Within DFT-PBE, Zn5Sn (space group R32) (on the lattice of Au5Sn) is found to have a DOS near EF (about ±0.2 eV) of 0.382 states/eV per atom.
Within SevenNet-l3i5 (machine-learned potential), ordered Mg0.5Hg0.5Se (space group P3m1) (uniaxially strained by -1.5% along [1-100]) is found to have a volume per atom of 28.8 Å³/atom.
Within PET-OMAD-S (machine-learned potential), InAl2 (space group I4/mmm) (remark: without LO-TO splitting) is found to have a maximum zone-center phonon frequency (no LO-TO splitting) of 257 cm^-1.
HfPtSe4 (space group P2/m) was studied in MACE-MPA-0+D3(BJ) (machine-learned potential), where its volume per atom equals 22.7 Å³/atom.
Within DFT-PBE, Al2Ni (space group Immm) (-1.6% biaxial strain parallel to (001)) is found to have a unit cell dimension a of 3.108 Å, a cell parameter along the b axis of 3.159 Å, a unit-cell edge length c of 8.164 Å, a density ρ of 4.667 g/cm3, a nearest-neighbor distance averaged over all atoms of 2.557 Å and a minimum first-shell distance around Ni of 2.558 Å.
fluorite-type O2Sn (space group Fm-3m) was studied in revPBE (remark: doubtful), where its DOS near EF (about ±0.2 eV) equals 0.013 states/eV per atom.
Within SevenNet-l3i5 (machine-learned potential), alpha′-Ag3In ((110) plane strained biaxially by +1.5%, remaining dimensions unchanged) is found to have a lowest ω_opt(Γ) (< 0 if imaginary) of 60.93 cm^-1.
Si4TiV (space group Amm2) was studied in DFT-PBEsol, where its E_f equals -0.52 eV per atom.